Simulation summary

At the B2GP-PLYP-D3(BJ)//ωB97X-D3(BJ) level, the gas-phase ion-pair formation e⁻ + SiF3(NEtMe) → SiF2(NEtMe)⁺ + F⁻ + e⁻ (remark: not checked against measurements) shows a reaction threshold energy from thermochemistry at 0 K of 10.53 eV. According to PBE0-D3(BJ)//ωB97X-D3(BJ), the gas-phase dissociative ionization e⁻ + CuCl(NMe3) → Cu(NMe3)⁺ + Cl + 2 e⁻ (remark: not checked against measurements) has a reaction threshold energy from thermochemistry at 0 K of 10.52 eV. According to ωB97M-V//ωB97X-D3(BJ), the gas-phase dissociative ionization e⁻ + RuOCl2 → RuCl2 + O⁺ + 2 e⁻ (remark: not checked against measurements; a ground state's spin is unsure) has a reaction threshold energy from thermochemistry at 0 K of 17.83 eV. According to CCSD(T)//ωB97X-D3(BJ), the gas-phase electron-impact dissociative ionization ReO3(NH2) + e⁻ → NH2⁺ + ReO3 + 2e⁻ (remark: not checked against measurements; some of this molecule's thresholds have a large triples correction) has a reaction threshold energy from thermochemistry at 0 K of 15.07 eV. According to ωB97M-V//ωB97X-D3(BJ), the gas-phase ion-pair dissociation e⁻ + BFCl → BF⁺ + Cl⁻ + e⁻ (remark: not checked against measurements) has a reaction threshold energy from thermochemistry at 0 K of 10.25 eV. At the PBE0-D3(BJ)//ωB97X-D3(BJ) level, the process SeOBr(g) + e⁻ → SeBr(g) + O⁺(g) + 2e⁻ (remark: not checked against measurements) shows a reaction threshold energy from thermochemistry at 0 K of 17.68 eV. At the r²SCAN-D4//ωB97X-D3(BJ) level, the gas-phase dissociative ionization e⁻ + MoPhF5 → MoPhF4⁺ (rearranged) + F + 2 e⁻ (remark: not checked against measurements; a ground state's spin is unsure) shows a reaction threshold energy from thermochemistry at 0 K of 12.27 eV. At the r²SCAN-D4//ωB97X-D3(BJ) level, the gas-phase dissociative electron attachment e⁻ + CuCl(vtms) → CuCl⁻ + SiMe3(vinyl) (vtms: vinyltrimethylsilane) (remark: not checked against measurements) shows a reaction threshold energy from thermochemistry at 0 K of 0.66 eV. According to B2GP-PLYP-D3(BJ)//ωB97X-D3(BJ), the gas-phase dissociative electron attachment e⁻ + SnPhCl3 → SnPhCl2 + Cl⁻ (remark: not checked against measurements) has a reaction threshold energy from thermochemistry at 0 K of 0.19 eV. At the ωB97M-V//ωB97X-D3(BJ) level, the ionizing electron–Ni(CO)2(OH2) collision in the gas phase that yields the Ni(CO)(OH2) cation, a neutral CO fragment and 2 free electrons (remark: not checked against measurements; unsure, as CCSD(T) disagrees; the double hybrid and the other functionals disagree) shows a reaction threshold energy from thermochemistry at 0 K of 7.38 eV. According to PBE0-D3(BJ)//ωB97X-D3(BJ), the gas-phase ion-pair dissociation e⁻ + RuCl2 → RuCl⁺ + Cl⁻ + e⁻ (remark: not checked against measurements) has a reaction threshold energy from thermochemistry at 0 K of 8.63 eV. At the PBE0-D3(BJ)//ωB97X-D3(BJ) level, the gas-phase dissociative ionization e⁻ + ZnCl2(NMe3) → ZnCl2 + NMe3⁺ + 2 e⁻ (remark: not checked against measurements) shows a reaction threshold energy from thermochemistry at 0 K of 8.61 eV. At the B2GP-PLYP-D3(BJ)//ωB97X-D3(BJ) level, the gas-phase dissociative electron attachment e⁻ + ZnMe(NEt2) → Zn(NEt2)⁻ + CH3 (remark: not checked against measurements) shows a reaction threshold energy from thermochemistry at 0 K of 1.93 eV. At the PBE0-D3(BJ)//ωB97X-D3(BJ) level, the gas-phase dissociative ionization e⁻ + Ga(MeCp)Me → GaMe⁺ + MeCp + 2 e⁻ (remark: not checked against measurements) shows a reaction threshold energy from thermochemistry at 0 K of 8.94 eV. At the PBE0-D3(BJ)//ωB97X-D3(BJ) level, AlH⁻ formation by electron attachment to gas-phase AlHCl with loss of a neutral chlorine atom (remark: not checked against measurements) shows a reaction threshold energy from thermochemistry at 0 K of 3.44 eV. According to CCSD(T)//ωB97X-D3(BJ), HfF⁻ formation by electron attachment to gas-phase HfOF with loss of a neutral oxygen atom (remark: not checked against measurements) has a reaction threshold energy from thermochemistry at 0 K of 7.09 eV.